First-principles data

compound  space group  case  theory  remark  substitutional energy [eV]
YB2C  Pbam  B-site P (next to 1 B and 2 C), 1 in 16  HSE06  -  1.5
YbCuSb  Cmc2_1  Sb-site As, 1 in 8  SevenNet-0 (machine-learned potential)  doubtful  -0.3
ZrPt2S2Te4  P3m1  I substituting for S (site 2 of 2), 1 in 8  LDA  doubtful: it includes the strain energy of another functional's geometry  0.4
Fe6CoSi  P4/mmm  Si-site Sb, 1 in 4  PET-OMat-S (machine-learned potential)  -  1.8
SC16 GaAs  Pa-3  Ga-site Cu, 1 in 32  PBEsol  -  1.0
monoclinic ZnWO4  -  W-site As, 1 in 4  PBEsol  -  5.8
Hg4SiSe6  Cc  Si-site Bi, 1 in 4  HSE06  doubtful: it includes the strain energy of another functional's geometry  2.3
CuSi2P3  Cc  P-site Se (site 2 of 3), 1 in 18  LDA  doubtful: it includes the strain energy of another functional's geometry  0.9